Calculated properties

At the HSE06 on r2SCAN geometries level, an O atom (bonded to 2 In and 1 Ga at 1.83 to 2.13 Å) (the higher in coupling of 2 such) in amorphous In-Ga-Zn-O (In:Ga:Zn = 3:2:1) (quenched, defect-free, sample ID 5) (remark: such values missed their lab check; a learned potential made the glass) shows a ¹⁷O quadrupole coupling constant (C_Q) of 6.08 MHz.

According to r2SCAN, the P_In–H_i complex in indium(III) phosphide (charge +1, C3v symmetry, atom: the defect's P, with 3 P as neighbours) (remark: further local modes may be missing) has a highest local vibrational mode (LVM) frequency with only this atom allowed to move of 292 cm^-1, an Einstein-oscillator wavenumber ν̃_E for one atom vibrating along its second-stiffest axis in an otherwise rigid lattice of 292 cm^-1 and a ν̃_E (softest axis, all other atoms fixed) of 271 cm^-1.

At the RPBE + harmonic transition-state theory on rescaled r2SCAN geometries and vibrations level, F migration by the interstitial mechanism in Ta2C (P-3m1) (in the slowest direction, along [001]) (remark: not checked against measurements; one saddle of the network is mostly a move of host atoms, with an assumed prefactor) shows a log10 of the diffusion coefficient in m²/s at 100 °C of -72.2, a log10 of the diffusion coefficient in m²/s at 400 °C of -42.3, a log10 of the diffusion coefficient in m²/s at 800 °C of -28.5, an apparent activation energy of the diffusion coefficient at 400 °C of 4.96 eV and a common logarithm of the diffusion frequency factor D₀ in m²/s at 400 °C of -5.1.

According to DD-RSH-CAM, the point defect Re_Al in alpha-aluminum trifluoride (R-3c, #167) (remark: this charge state isn't settled) has a nearest-neighbour Re–F distance, charge state +1 of 1.91 angstrom, an off-center distance of the Re dopant, charge state +1 of 0.00 angstrom, a nearest-neighbour Re–F distance, charge state 0 of 1.96 angstrom, an off-center distance of the Re dopant, charge state 0 of 0.01 angstrom, a nearest-neighbour Re–F distance, charge state -1 of 2.05 angstrom and an off-center distance of the Re dopant, charge state -1 of 0.01 angstrom.

According to harmonic transition-state theory on rev-vdW-DF2, CH3OH* decomposition to CH2OH* + H* over Rh(111) in the presence of coadsorbed ethylcyclopentadienyl (EtCp) at 1.9 nm⁻² (A = 1.57 nm²) (remark: this method missed its lab check on clean surfaces' barriers) has a log10 k_fwd (s⁻¹) at 200 °C of 3.4, a log10 k_fwd (s⁻¹) at 300 °C of 4.9, a log10 k_fwd (s⁻¹) at 400 °C of 5.9, a log10 of the reverse reaction rate per site in s⁻¹ at unit coverages and 300 °C of 5.2 and a log10 γ (reaction probability per gas-phase collision with the surface, no blocking by the layer, 300 °C) of -5.6.

According to harmonic transition-state theory on rev-vdW-DF2, the reaction COOH* → CO* + OH* on Al-terminated NiAl(100) (remark: this method missed its lab check on barriers) has a log10 k_fwd (s⁻¹) at 200 °C of 6.9, a log10 k_fwd (s⁻¹) at 300 °C of 8.0, a log10 k_fwd (s⁻¹) at 400 °C of 8.8 and a log10 of the reverse reaction rate per site in s⁻¹ at unit coverages and 300 °C of -3.9.

According to DD-PBE0 on HSE06 geometries, the Li_Al–Mg_Al complex in aluminum nitride (net charge -1, S = 1 spin state, roughly Cs-symmetric) has a combined contribution of all aluminum atoms to the net spin magnetisation of 0.01 electrons, a combined contribution of all lithium atoms to the net spin magnetisation of 0.07 electrons, a combined contribution of all magnesium atoms to the net spin magnetisation of 0.00 electrons and a combined contribution of all nitrogen atoms to the net spin magnetisation of 1.92 electrons.

At the HSE06 on r2SCAN geometries level, rutile GeO2 (P42/mnm) with Ti on 6.25% of the Ge sites (2.2×10²¹ cm⁻³) (periodic array of neutral dopants, at the undoped r2SCAN lattice, no spin-orbit coupling) (remark: not checked against measurements) shows a mean energy of the third-lowest Ti d level in the conduction band (above the valence band edge) of 7.22 eV, a bottom of the third-lowest Ti d level in the conduction band (above the valence band edge) of 7.14 eV, a top of the third-lowest Ti d level in the conduction band (above the valence band edge) of 7.28 eV, a filling of the third-lowest Ti d level in the conduction band of 0.0 % and a share on Ti of the third-lowest Ti d level in the conduction band of 40 %.

According to HSE06, an O vacancy with added F near the interface of amorphous HfO2 on amorphous InGa3Zn2O8 (0.7 Å into the amorphous InGa3Zn2O8 from interface 2) (remark: one site in one model; a lower structure may be missing; not checked against measurements) has a binding energy versus interstitial F 5.4 Å into amorphous InGa3Zn2O8, positive if bound, p-type limit with EF at the a-InGa3Zn2O8 VBM of 1.76 eV and a F dissociation energy to interstitial F 5.4 Å into a-InGa3Zn2O8, EF at mid-gap of a-InGa3Zn2O8 of 1.76 eV.

According to LC-ωPBE-D3(BJ)/SMD//B3LYP-D4 with no outer waters, the aqueous conversion of [Hf(H3SiO4)2(H2O)6]²⁺ (dodecahedral, singlet, ligand bound by 2 O, protonated at O ×6) to [Hf(H3SiO4)2(H2O)5]²⁺ (pentagonal bipyramidal, singlet, ligand bound by 2 O, protonated at O ×6) (balanced by liquid water; ligand, in any protonation state: silicate) (remark: not checked against measurements) has a ΔG⦵ at 25 °C of -20.9 kJ/mol.

According to r2SCAN ΔSCF, a substitutional vanadium atom in diamond (carbon) (charge +1, atom: C with 4 C at 1.53 to 1.57 Å and 1 V at 2.15 Å, 2.2 Å from the defect) (remark: such values missed their lab check; one k-point can split like atoms by about 0.3 eV) has a ΔBE(C 1s) vs. defect-free bulk of 1.39 eV, an initial-state C 1s binding-energy shift with respect to the pristine crystal of 1.58 eV and a screening contribution to the C 1s binding-energy shift with respect to the pristine crystal of -0.19 eV.

At the HSE06 level, a missing oxygen atom near the interface of o-Hf0.5Zr0.5O2(100) on a-Al2O3 (0.1 Å into the orthorhombic Hf0.5Zr0.5O2 from interface 2, total charge +1, reaction: H in the O vacancy → the vacancy + H on a nearby anion) (remark: one path at one site in one model; the reactants have a lower arrangement; the products have a lower arrangement; not checked against measurements) shows a reaction energy, ΔE of 2.49 eV.

According to rev-vdW-DF2, CH3CH2OH on Ru(0001) with 5.9 preadsorbed Cl atoms per nm² (A = 1.02 nm²) has a net QTAIM charge on the adsorbate of 0.07 e, a Δφ on adsorption of -0.64 eV and a highest-frequency harmonic mode of the adsorbate of 3439 cm^-1.

According to r2SCAN on r2SCAN+rVV10 geometries, a surface Si atom (bonded to 4 N; 0.6 Å below the adsorbate-free surface's top heavy atom) beside reacted SF6 (split into F2S (on N) and 4 × F (on Si)) on clean β-Si3N4(0001) slab (0.67 nm⁻² coverage) (remark: the surface is metastable, as it has a lower form; other products may be lower) has a Si Bader charge (ground state) of 2.95 e and a Bader charge of Si with the core hole (hole charge included) of 2.62 e.

At the r2SCAN level, an O atom (bonded to 2 In and 1 Ga; 3.45 Å from the defect) at an O vacancy with one H 2.9 Å away (charge -1; as H on metal; the missing O was bonded to 4 Ga; the metals nearest to the vacant site are Ga at 1.4 Å, Ga at 1.5 Å, Ga at 2.4 Å, Ga at 3.5 Å and Ga at 3.8 Å) in indium gallium oxide (amorphous, 1 In per 5 Ga) (remark: not checked against measurements; a learned potential made the glass; metals trap two of the electrons, and in HSE06 such forms are almost never as stable as charge +1; without the cell's charged background, about 0.2 eV higher per unit of positive charge; with the core hole its sign may differ) shows a ΔEB(O 1s, initial state) with respect to the pristine-film O average of -0.03 eV and a defect-induced initial-state shift in the O 1s binding energy of the same atom of -0.03 eV.

According to r2SCAN+rVV10, fluorinated anatase TiO2(101), with 5.2 terminal F and 5.2 bridging F per nm², after adsorbing 1.7 HF per nm² (cell area 1.16 nm²) (remark: a rebuilt layer, which a real surface needn't reach; from a provisional projection) has a mean ICOHP per H-O bond, added H with 1 O neighbors of -9.16 eV and a mean BO(H–O) by ICOBI, added H bonded to 1 O of 0.76.

According to ωB97X-D3(BJ), the reactant complex of the gas-phase ligand exchange InHCl2 + AlH3 → InH2Cl + AlH2Cl (singlet) has an Al–Cl distance (bond formed in the reaction) of 4.33 angstrom and an aluminum-chlorine bond order from Mayer analysis for the bond that the reaction forms of 0.00.

At the HSE06 level, the P21/c monoclinic phase of HfO2 with La dopants on 9.38% of cation sites and V co-dopants on 9.38% (stress-free, Hf26La3V3O64 SQS supercell, one configuration) (remark: not checked against measurements) shows a short lattice constant of the pseudocubic cell of 5.154 angstrom, an intermediate pseudocubic lattice parameter of 5.173 angstrom and a largest of the three pseudocubic cell lengths of 5.403 angstrom.

At the r2SCAN on HSE06 geometries level, the point defect Ni_Si in 3C-silicon carbide (3C polytype, charge +1, spin 1/2, about C3v symmetry, nucleus: C with 3 Si at 1.88 Å and 1 Ni at 1.93 Å, 1.93 Å from the atom with the most spin) (remark: in a test radical the isotropic part was over 25% off the all-electron value) shows an isotropic ¹³C hyperfine coupling constant of 65.7 MHz and a dipolar ¹³C hyperfine coupling constant T (A∥ = a_iso + 2T) of 26.9 MHz.

According to HSE06 ΔSCF on r2SCAN+rVV10 geometries, a surface F atom (bonded to Si, and to Ta of the adsorbate; 0.1 Å above the adsorbate-free surface's top heavy atom) beside intact adsorbed TaCl5 on Si(100)-(2×1), with one F on each dimer atom (coverage 0.85 per nm²) (remark: its lab check passed, but had no case like this) has an EB(F 1s) (adsorbate-free surface E_vac = 0, calibrated to one experimental line) of 692.64 eV.

At the HSE06 level, the point defect Au_i in c-boron nitride (remark: a lower state may be missing; a further charge may be stable; the guest may have taken a host atom's site; this method missed its lab check) shows a most positive stable charge of 2 e and a minimum stable charge q_min of -1 e.

According to CCSD(T)//ωB97X-D3(BJ), the gas-phase dissociative electron attachment e⁻ + Nb(OEt)2 → Nb(OEt) + OEt⁻ (remark: not checked against measurements) has an Eth (thermochemical, 0 K) of 3.73 eV.

According to optB88-vdW//rev-vdW-DF2, [CH3][N]1[SiH]2[N]([CH3])[C]12[CH3] adsorbed on Ni(111) (remark: the same calculation in rev-vdW-DF2 missed its lab check; some starts fell apart, so it may be short-lived) has a surface binding energy of the adsorbate, Eb (negative if bound) of -3.55 eV and a ΔE_form (ref. CH4(g), NH3(g), SiH4(g), H2(g)) of 1.76 eV.

At the PBE0-D3(BJ)//ωB97X-D3(BJ) level, the gas-phase dissociative electron attachment e⁻ + TeH(NHtBu) → TeH + NHtBu⁻ (remark: not checked against measurements) shows an Eth (thermochemical, 0 K) of 1.29 eV.

At the r2SCAN level, a Zn atom (bonded to 4 O at 1.89 to 2.22 Å) in gallium zinc oxide (amorphous, 1 Ga per 1 Zn) (quenched, defect-free, sample ID 7) (remark: such values missed their lab check; a learned potential made the glass) shows a ⁶⁷Zn quadrupolar coupling constant C_Q of 45.8 MHz and an asymmetry parameter of the nuclear quadrupole interaction of 0.67.

According to B3LYP-D4/C-PCM with no outer waters, aqueous [Mn(C3H2O4)2(H2O)2]²⁻ (octahedral, sextet, ligand bound by 4 carboxyl O; ligand, in any protonation state: malonate) has a highest harmonic vibrational frequency of 3837 cm^-1.

According to r2SCAN+rVV10, MoSSe (Se-Mo-S upward) atop MoSSe (S-Mo-Se upward), AbA AbA stacked (layers pressed together at 8 GPa, registry given from bottom to top, anions as capital letters) (remark: not checked against measurements) has a ΔE (ΔH under pressure) vs. AbA BcB stacking of 309.25 meV per unit cell and a van der Waals gap (distance between facing atomic planes) of 3.303 angstrom.

At the r2SCAN level, one impact of a neutral 35 eV Ar atom on bare Si0.5Ge0.5(100), with buckled dimers (p(2×2)) (incident along the normal, aimed at a point 0.1 Å from the middle of the widest gap between the top atoms, on a line that passes 0.51 Å from Ge 2.9 Å below the top and 1.52 Å from Ge 4.3 Å below the top, slab at 0 K) (remark: not checked against measurements; not converged with the k-mesh; one trajectory, not a mean) shows a lasting change in total energy on going from the undisturbed target and free incident particle to the relaxed target plus any departed particles at rest of 4.49 eV.

According to LC-ωPBE-D3(BJ)/SMD//B3LYP-D4, the aqueous cleavage of the Ge-O bond of Ge(OH)-OGeOH (a cluster model of GeO) by HCl (3 further explicit waters, etchant at 1 mol/L, its parts already together, associative path) (remark: this method missed its lab check; no saddle was found, so a constrained structure stands in for it) has a ΔG of TS1 for Ge-O bond formation at 25 °C with respect to the separate reactants of 16.9 kJ/mol.

According to HSE06 on r2SCAN geometries, an O atom (bonded to 1 Ga and 2 Zn at 1.80 to 1.94 Å) in amorphous Ga-Zn oxide (Ga:Zn = 1:2) (defect-free, quenched sample 7) (remark: such values missed their lab check; a learned potential made the glass) has a ¹⁷O quadrupole coupling constant (C_Q) of -3.77 MHz.

At the HISS level, substitutional N on an O site near the amorphous Al2O3/amorphous InGaZn4O7 interface (a-InGaZn4O7 side, 6.4 Å from interface 1, local coordination 1 Ga + 1 In + 2 Zn) (remark: one site in one model; a metastable level in HSE06; the glass itself may hold the carrier; includes a wider rearrangement of the stack; the same calculation in HSE06 missed its lab check) shows a thermodynamic transition level ε(+1/0) relative to the valence band maximum of amorphous InGaZn4O7 of 2.55 eV.

At the PW6B95-D3(BJ)//ωB97X-D3(BJ) level, the protonolysis reaction Al(CH3)Cl2(g) + HCl(g) → AlCl3(g) + CH4(g) (remark: the same calculation in ωB97M-V missed its lab check on activation energies) shows an enthalpy barrier at 298 K with respect to the free reactants on the singlet potential energy surface of 10.3 kJ/mol.